Computed values

SrCa3CdO5 in #71, ion: Cu, by: interstitial, directions: 1 by r²SCAN (on a learned potential's structures, which DFT didn't relax again where its forces were small, with any size correction from that potential's own relaxations) => interstitial Cu migration barrier along the lowest-energy path 3.11 eV